Calculated properties

crystal; symmetry; theory; average Bader volume per Mn atom [Å^3]; average Bader volume per Co atom [Å^3]; average Bader volume per Ga atom [Å^3]; average Bader volume per Si atom [Å^3]
Co8Ga3Mn4Si; R-3m, no. 166; r²SCAN; 10.0; 11.8; 11.5; 11.7